First-principles data

Calculations on SrMg₂P₂ (I4/mmm) with r²SCAN yield a mass density of 2.90 g/cc, a decomposition energy (negative if stable) of 143 meV per atom and a cohesive energy of 3.41 eV/atom.